DFT results

Crystal	Space group	Method	Computed band gap [eV]
MnNiPdAl	F$\bar{4}$3m, no. 216	r²SCAN	0.00
Ca4ScTa3N8	R-3m	HSE06	0.00
Zr$_{3}$SnO$_{8}$	P$\bar{4}$3m, no. 215	HSE06	5.78
Rb$_{2}$AlH$_{2}$F$_{3}$	Cmmm, no. 65	HSE06	5.75
Li$_{2}$CaUSe$_{4}$	P2/m, no. 10	r²SCAN	0.47
KTe$_{2}$F$_{9}$	P$\bar{1}$, no. 2	HSE06	6.14
TlCuPaS$_{4}$	P2$_{1}$/m, no. 11	HSE06	0.00
PtV3O9	C2/c	HSE06	0.00